{"compound": "Al3P2Sb", "space_group": "I-4m2", "system": "+1.6% biaxial strain in the (001) plane", "method": "PBE+D3", "remark": "doubtful", "electron band mass [m_e]": 0.37}
{"compound": "3C-silicon carbide", "system": "pressurized to 20 GPa", "method": "PBE", "electron band mass [m_e]": 0.29, "observed": "SiC (zincblende, F-43m) at ambient pressure: electron mass 0.31 m_e"}
{"compound": "rock-salt lead selenide", "system": "ε_[001] = +4.5%, uniaxial", "method": "PBEsol", "remark": "doubtful: the gap is so narrow that the bands may be inverted", "electron band mass [m_e]": 0.11, "observed": "unstrained PbSe (Fm-3m): electron mass 0.3 m_e (density-of-states)"}
{"compound": "hexagonal lanthanum oxysulfide", "space_group": "P3̄m1, #164", "system": "(0001) in-plane biaxial strain of +0.8%", "method": "LDA", "electron band mass [m_e]": 0.96}
{"compound": "Mg3Sb2", "space_group": "P-3m1", "system": "-3% biaxial strain in the (0001) plane", "method": "PBEsol", "remark": "doubtful: the gap is so narrow that the bands may be inverted", "electron band mass [m_e]": 0.28}
{"compound": "KO₃Br", "space_group": "R3m, #160", "system": "(0001) in-plane biaxial strain of +2.4%", "method": "LDA", "electron band mass [m_e]": 0.57}
{"compound": "cadmium telluride (CdTe)", "system": "(110) in-plane biaxial strain of -1%", "method": "PBEsol+D3", "electron band mass [m_e]": 0.05, "observed": "unstrained CdTe (zincblende, F-43m): electron mass 0.1 m_e (300 K)"}
{"compound": "hexagonal lithium phosphide", "system": "(112̄0) in-plane biaxial strain of +1%", "method": "LDA", "electron band mass [m_e]": 0.29}